{"compound": "amorphous phase of In-Ga-Zn-O with 2:3:1 cation stoichiometry", "system": "O atom (bonded to 2 In and 1 Ga; 2.00 Å from the defect) at an O vacancy holding two H (charge +2; as one H on metal and a hydroxyl; the missing O was bonded to 2 In, 1 Ga and 1 Zn; nearest metals Ga at 1.8 Å, In at 2.2 Å, Zn at 2.5 Å, In at 2.5 Å and In at 3.6 Å)", "method": "LAK on r2SCAN geometries", "remark": "such values missed their lab check; a learned potential made the glass", "quadrupole coupling C_Q of ¹⁷O [MHz]": 4.67}
{"compound": "gas-phase ion-pair formation e⁻ + SeMe(SMe) → SeMe⁺ + SMe⁻ + e⁻", "method": "CCSD(T)//ωB97X-D3(BJ)", "remark": "not checked against measurements", "thermochemical threshold energy at 0 K [eV]": 9.42}
{"compound": "monoclinic HfO₂", "space_group": "P2₁/c", "system": "interstitial C (Cᵢ), net spin moment: 0 μB for charge 0, 1 μB for charge -1, metastable defect configuration for charge 0", "method": "HSE", "remark": "one charge is never the lowest (negative U); such barriers missed their lab check, and real ones can be far lower", "classical capture barrier from the configuration-coordinate curves (electron capture at charge 0) [eV]": 0.05, "Marcus capture barrier (electron capture at charge 0) [eV]": 0.03}
{"compound": "V_O near the SiO₂/4H-SiC interface, polar (0001) and (000-1) faces", "system": "a-SiO₂, 3.4 Å from interface 1 with the Si-terminated (0001) face of 4H-SiC, 2-Si-bonded site", "method": "TASK", "remark": "one site in one model; the same calculation in HSE06 missed its lab check", "transition level above valence band of 4H-SiC (+2/0) [eV]": 0.31}